Computed values

[DFT-PBEsol] Lu1 Mn2 Sn2 in I4/mmm, tetragonal (remark: not the ground state): density ρ = 8.599 g/cc, mean nearest-neighbor separation = 2.721 Å, a = 4.161 Å, c = 11.65 Å, Lu-site bond length averaged over the 16 nearest neighbours = 3.413 Å